DFT results

PBEsol predicts that TaW2Mo4 [I4mm] has an energy of formation of -0.07 eV per atom.

r²SCAN+D3(BJ)-ATM gives strontium tellurate [Pbcn] an energy of formation of -2.00 eV per atom.

WC predicts that BaCuSbTe3 [P21/m] (remark: doubtful: it includes the strain energy of another functional's geometry) has an energy of formation of -0.64 eV per atom.

PBEsol gives AuZn2Ga [P4/mmm] an energy of formation of -0.12 eV per atom.